| formula | symmetry | system | theory | remark | defect formation energy [eV] |
|---|---|---|---|---|---|
| infinite-layer CaCuO<sub>2</sub> | - | neutral Ca antisite on the Cu site, 32-atom host supercell, chemical potentials taken from the elemental phases | r2SCAN | - | -2.71 |
| Cs<sub>2</sub>Te<sub>3</sub> | Cc | neutral vacancy on the Te sublattice (5-fold site), Cs-rich case, periodic cell with 30 atoms | rev-vdW-DF2 | doubtful: it includes the strain energy of another functional's geometry | 0.24 |